Calculated properties

We ran PBE+U on Gd₂AuGeSi₂ (space group Fmmm, orthorhombic) and found that its ΔEf is -0.72 eV/atom.
When HfAlC2 (space group P4/mmm) is calculated with PET-OMat-S (machine-learned potential), the ΔEf is -0.12 eV/atom.
We ran DFT (r2SCAN) on Ba₂InSbO₆ (space group P4/mmm, tetragonal) and found that its CBM effective mass is 0.25 m_0.
We ran DFT-PBE on TlSr₂AsCl₂ (space group P6̄m2, hexagonal) and found that its average DOS within approximately ±0.2 eV of the Fermi level is 0.640 states/eV per atom.
When GeSi₂O₆ (space group C2, monoclinic) is calculated with DFT-PBE (remark: doubtful), the direction-averaged hole mass mh (harmonic mean) is 3.257 m_0.
When YLu₂ScO₆ (space group R3, rhombohedral) (+1% biaxial (112̄0) strain at constant perpendicular cell length) is calculated with DFT (r2SCAN), the CBM effective mass is 0.53 m_0.
When Mg₂STe (space group R3m, rhombohedral) is calculated with DFT (LDA), the mean atomic volume is 26.6 Å3/atom.
We ran DFT-PBEsol on Zn₂FeSi (space group Fm3̄m, cubic) (12 GPa) and found that its magnetic moment per atom is 0.35 Bohr magnetons per atom.
We ran DFT (LDA) on Hg₄SSe₃ (space group Pm, monoclinic) and found that its calculated Eg is 0.00 eV.
When rutile HfO2 (space group P42/mnm) (+3.6% biaxial strain in the (001) plane, other dimensions held) is calculated with HSE06@PBE, the calculated Eg is 5.55 eV. Measurements on unstrained HfO2 (phase not stated) find a band gap of 5.9 eV.
When Cs₂SnBr₃I₃ (space group R3m, rhombohedral) is calculated with DFT (r2SCAN), the direction-averaged hole mass mh (harmonic mean) is 0.862 m_0.
We ran MACE-MPA-0 (machine-learned potential) on Ag2Cu3NiSn2 (space group Pm) (remark: without LO-TO splitting) and found that its highest phonon wavenumber at q = 0 (without LO–TO splitting) is 179 1/cm.
When LaBiFe₂O₆ (space group R32, rhombohedral) (FM) is calculated with WC, the average DOS within approximately ±0.2 eV of the Fermi level is 0.547 states/eV per atom, the spin polarisation of the electronic states near the Fermi level is -57.38 % and the highest spin magnetic moment among all atomic sites is 2.487 Bohr magnetons.
When Ga4Al4N7P (space group Cm) (+2.4% biaxial strain in the (010) plane) is calculated with MACE-MPA-0+D3(BJ) (machine-learned potential), the E_strained − E_unstrained is 12.93 meV/atom and the direction-averaged in-plane stress σip (positive for tension) is 7.066 GPa.
We ran DFT (r2SCAN) on K₂TiF₆ (space group P3̄m1, trigonal) (remark: doubtful) and found that its direction-averaged hole mass mh (harmonic mean) is 5.740 m_0.
We ran EAM (force field) on CsCl-type NiAl (+2.4% uniaxial strain parallel to [001]) (remark: without LO-TO splitting) and found that its highest phonon wavenumber at q = 0 (without LO–TO splitting) is 327 1/cm.
When Ga₃Al₃P₅As (space group Pmm2, orthorhombic) (+0.5% uniaxial strain parallel to [100]) is calculated with DFT-PBE, the lattice parameter a is 3.944 Å, the b is 11.77 Å, the unit-cell parameter c is 5.520 Å, the density ρ is 3.369 g/cm3, the nearest-neighbor distance averaged over all atoms is 2.391 Å and the minimum first-shell distance around Al is 2.375 Å.
When CoNiAl2 (space group Cmmm) (+0.5% biaxial strain in the (001) plane) is calculated with PW91, the average DOS within approximately ±0.2 eV of the Fermi level is 0.605 states/eV per atom.
When NaLiNi₄O₆ (space group P3̄m1, trigonal) is calculated with DFT-PBE, the mean atomic volume is 9.3 Å3/atom.
When Na₃CaLuSe₄ (space group P4̄3m, cubic) is calculated with rSCAN (remark: doubtful: it includes the strain energy of another functional's geometry), the ΔEf is -1.44 eV/atom.
When CdBeF₄ (space group Cmmm, orthorhombic) is calculated with mBJ, the direction-averaged hole mass mh (harmonic mean) is 1.732 m_0.
When calcite-type ZnCO₃ is calculated with GW (G0W0 from PBE), the calculated Eg is 5.95 eV.
We ran DFT-PBE on VIr₃B₄ (space group P6₃/m, hexagonal) and found that its ΔEf is -0.28 eV/atom.
When clinoenstatite (MgSiO₃) (+1.12% [010]/[001] shear strain) is calculated with DFT-PBE, the E_strained − E_unstrained is 0.313 meV/atom and the shearing stress is 0.823 GPa.